{"compound": "Ni₃In", "space_group": "P6₃/mmc", "system": "at 4 gigapascals", "method": "hybrid DFT (HSE06)", "magnetic moment [Bohr magnetons per atom]": 0.42}
{"compound": "AlB2-type CrB2", "space_group": "P6/mmm", "method": "DFT (PBEsol)", "magnetic moment [Bohr magnetons per atom]": 0.22}
{"compound": "TiFeSi", "space_group": "P6₃/mmc", "system": "constrained to the TiFeGe lattice", "method": "SCAN+rVV10", "remark": "doubtful", "magnetic moment [Bohr magnetons per atom]": 0.21}
{"compound": "V₂MnPd₉", "space_group": "P4/mmm", "system": "constrained to the Nb₂MnPd₉ lattice", "method": "hybrid DFT (HSE06)", "magnetic moment [Bohr magnetons per atom]": 0.72}
{"compound": "Mn₂NiSn₃", "space_group": "Cmmm", "method": "DFT (PBEsol)", "magnetic moment [Bohr magnetons per atom]": 0.65}
{"compound": "Co₃Pb", "space_group": "Cmcm", "method": "SOGGA11", "magnetic moment [Bohr magnetons per atom]": 0.92}
{"compound": "LiCrS₂", "space_group": "P3̄m1", "method": "TASK", "remark": "not the ground state", "magnetic moment [Bohr magnetons per atom]": 0.75}
{"compound": "MnNi₂", "space_group": "C2/m", "method": "DFT (PBEsol)", "magnetic moment [Bohr magnetons per atom]": 0.00}